At the DFT (PBE) level, Ga5PAs2Sb2 (#44) shows a Debye temperature Θ_D from the average sound velocity of 299.8 K.
According to vdW-DF-cx, CuGaIBr3 (Cm) has a V/N of 27 A^3/atom.
At the PBEsol+U level, the (10-11) face of ilmenite nickel(II) titanate (8.4 Å film) shows a largest on-site spin moment of 1.656 Bohr magnetons.
Experimentally, AlAs (F-43m) has a band gap of 2.16 eV (298 K). According to PBE0, zinc-blende AlAs (F-43m) has a theoretical electronic band gap of 2.8 eV.
At the DFT (r2SCAN) level, the (001) face of rutile hafnia (#136) (11.2 Å film) shows an ionization potential (IP) of 5.7 eV.
At the HSE06@PBE level, HgMgTe2 (#160) shows a theoretical electronic band gap of 0.9 eV.
At the DFT (PBEsol) level, N substituting for O (next to 1 Cu and 1 La) in SrLaCuO4 (I4mm) (12.5% N) shows a cell parameter a of 3.842 Å, a lattice constant c of 12.24 Å, an average bond length at the dopant site (2 nearest neighbors) of 2.156 Å and a per-atom volume change ΔV/V_0 of 0.022 %.
At the TPSS level, a neutral Na vacancy in monoclinic NaOH (P21/m) (24-atom cell) shows a theoretical maximum gap around the Fermi energy of 3.449 eV and a theoretical highest occupied to lowest unoccupied eigenvalue gap of 0.000 eV.